Calculated properties

When Mn substituting for Lu in M-type lutetium tantalate (C2/c, monoclinic) (1 in every 4 substituted) is calculated with revPBE0, the calculated widest DOS gap near the Fermi level E_F is 3.679 eV, the calculated energy separation between the highest filled and lowest empty states is 3.679 eV, the M_tot per cell is 4 μ_B and the highest spin magnetic moment among all atomic sites is 3.523 μ_B. When a monoclinic scandium oxyfluoride(010) slab (5.1 Å thick film) is calculated with DFT-LDA, the E_vac − E_VBM is 4.2 eV. We ran DFT-LDA on Sn substituting for Ga (16-fold site) in Y7Ga3N2 (P2/m, monoclinic) (1 in every 6 substituted) and found that its density of states N(E) averaged over approximately E_F ± 0.4 eV is 0.448 states/eV per atom. When a neutral Pd vacancy in ErPd2In (Fm-3m, cubic) (cell size N_atoms = 32) is calculated with DFT (PBEsol) (remark: doubtful: the run may have ended in a false, metastable or unconverged electronic or spin state), the density of states N(E) averaged over approximately E_F ± 0.4 eV is 1.773 states/eV per atom. We ran r2SCAN+rVV10 on Sc2N (R-3m, rhombohedral) and found that its density of states N(E) averaged over approximately E_F ± 0.4 eV is 0.732 states/eV per atom. When a neutral Se vacancy (site 1 of 4) in RbTi5Se8 (C2/m, monoclinic) (cell size N_atoms = 28) is calculated with r2SCAN+D3(BJ), the density of states N(E) averaged over approximately E_F ± 0.4 eV is 0.733 states/eV per atom. When a Mg2ScCu(100) slab (I4/mmm, tetragonal) (4.5 Å thick film) is calculated with r2SCAN meta-GGA, the surface energy is 1.1 J/m2. We ran MS-B86bl on a Na4TlI5(010) slab (Immm, orthorhombic) (6.6 Å thick film) (remark: doubtful: it includes the strain energy of another functional's geometry) and found that its surface energy is 0.0 J/m2. We ran PET-OMat-S (machine-learned potential) on Mn2Al (I4/mmm) and found that its B_0 is 204 GPa. When a MnPt2Al4(0001) slab (R-3m, rhombohedral) (13.5 Å thick film) is calculated with BEEF-vdW (remark: doubtful: it includes the strain energy of another functional's geometry), the surface energy is 1.5 J/m2. When YScSi (I4/mmm, tetragonal) is calculated with r2SCAN+D3(BJ), the density of states N(E) averaged over approximately E_F ± 0.2 eV is 1.099 states/eV per atom. We ran DFT-LDA on Rh substituting for Zn (site 2 of 3) in 6H-ZnS (P63mc) (1 in 18) and found that its M_tot per cell is 2.997 μ_B and its highest spin magnetic moment among all atomic sites is 1.433 μ_B. When a Cd3Zn3S4Se2(100) slab (C2, monoclinic) (12.1 Å thick film) is calculated with HSE06 hybrid DFT, the calculated VBM–CBM gap is 2.7 eV. When a sheet of SnSSe (P2/m) (2 layers) is calculated with r2SCAN+D3(BJ), the cleavage energy E_cl is 0.3 J/m2. We ran HISS on the (110) surface of Cr5Mn (C2/m) (10.6 Å film) (remark: doubtful: it includes the strain energy of another functional's geometry) and found that its surface energy is 4.1 J/m2. When MgYScAl (F-43m, cubic) is calculated with optB86b-vdW, the density of states N(E) averaged over approximately E_F ± 0.4 eV is 0.674 states/eV per atom. When a neutral H vacancy in Cs3CoH6 (Fm-3m, cubic) (cell size N_atoms = 30) is calculated with r2SCAN meta-GGA, the M_tot per cell is 1 μ_B and the highest spin magnetic moment among all atomic sites is 0.823 μ_B. When a BaAgAsTe3(110) slab (P21/m, monoclinic) (11.6 Å thick film) is calculated with DFT (PBEsol), the surface energy is 0.4 J/m2. When Sc5RuNi2 (I4/mcm) is calculated with DFT (PBEsol), the density of states N(E) averaged over approximately E_F ± 0.4 eV is 0.931 states/eV per atom. We ran DFT (PBEsol) on the (100) surface of Fe2Pd3Ni (C2/m) (7.9 Å film) and found that its density of states N(E) averaged over approximately E_F ± 0.2 eV is 0.816 states/eV per atom, its spin polarization near the Fermi level is -61.41 % and its highest spin magnetic moment among all atomic sites is 3.276 μ_B. We ran r2SCAN meta-GGA on ordered Sn0.5Ge0.5 (Cm, monoclinic) and found that its average distance d_avg from Ge to the 4 nearest atoms is 2.593 angstrom. We ran r2SCAN meta-GGA on Sn substituting for Ge in Zr4Co7Ge6 (Im-3m, cubic) (1 in every 12 substituted) and found that its substitution energy is 1.1 eV. We ran evGW@r2SCAN on MgTl2SiTe4 (I-42m, tetragonal) and found that its calculated widest DOS gap near the Fermi level E_F is 1.325 eV and its calculated energy separation between the highest filled and lowest empty states is 1.325 eV. We ran DFT (PBEsol) on Na5PO4Te (P4/nmm) (remark: doubtful) and found that its orientationally averaged effective hole mass (harmonic average) is 1.621 mₑ. We ran BEEF-vdW on Mo substituting for Nb (site 1 of 2) in Nb3S4 (P-3m1, trigonal) (1 in every 12 substituted) and found that its density of states N(E) averaged over approximately E_F ± 0.4 eV is 0.349 states/eV per atom. When a Sc3Te4(110) slab (C2/m, monoclinic) (11.6 Å thick film) is calculated with DFT-LDA (remark: doubtful: it includes the strain energy of another functional's geometry), the surface energy is 0.8 J/m2. We ran PET-MAD-S 1.6 (machine-learned potential) on neutral Pt on the Hf site in La2HfZrPt2 (C2/c, monoclinic) (24 atoms per supercell, pure elements as reference) and found that its defect formation enthalpy ΔH_f is -0.1 eV. We ran r2SCAN meta-GGA on a neutral Ar interstitial in LaAuOS (Cmme) (32-atom cell, from the pure elements) and found that its defect formation enthalpy ΔH_f is 4.2 eV. We ran PBEsol+U on Ni substituting for Bi in Bi4Si3O12 (I-43d) (1 in 8) (remark: doubtful: the moment doesn't fit the electron count, so bands are partly filled on this k-mesh) and found that its M_tot per cell is 1.142 μ_B and its highest spin magnetic moment among all atomic sites is 1.799 μ_B. We ran r2SCAN+D4 on Ca3Al2O6 (I4/mmm) and found that its effective mass of electrons is 0.62 mₑ. We ran optPBE-vdW on a film with its surfaces parallel to the (110) planes of La5ScZn4 (film thickness ~8 Å) and found that its density of states N(E) averaged over approximately E_F ± 0.2 eV is 1.179 states/eV per atom. When Pd4MgAl3 (Im-3m, cubic) is calculated with PET-OMAD-S (machine-learned potential), the E_f is -0.9 eV per atom.